Computed values

| crystal | system | method | remark | surface energy (mean of both faces) [J/m²] | energy with respect to the bulk monoclinic (P21/c) phase [meV per cation] | energy of the parent bulk crystal relative to the bulk monoclinic (P21/c) phase [meV per cation] | abs(E$_{vac}$(top face) − E$_{vac}$(bottom face)) [eV] |
|---|---|---|---|---|---|---|---|
| antipolar o-HfO$_2$ (211) film (Pbca, freestanding, 3 cation layers thick) | pristine surface, indexed using lattice parameters 10.0, 5.2 and 5.0 Å | r2SCAN on r2SCAN+rVV10 geometries | not checked against measurements | 1.38 | 687.3 | 44.1 | 0.00 |